Computed values

crystal	space group	case	theory	Bader charge of the Ta atom (defect charge +3) [e]	Bader charge of the Ta atom (defect charge +2) [e]	Bader charge of the Ta atom (defect charge +1) [e]	Bader charge of the Ta atom (defect charge 0) [e]	Bader charge of the Ta atom (defect charge -1) [e]	Bader charge of the Ta atom (defect charge -2) [e]
ordered GeSe0.75S0.25	P-1	Ta dopant on a Ge site, chemically ordered alloy, 2i lattice site, coordination shell of 1 S and 2 Se with mean radius 2.53 Å	r2SCAN+rVV10	1.86	1.71	1.52	1.36	1.34	1.29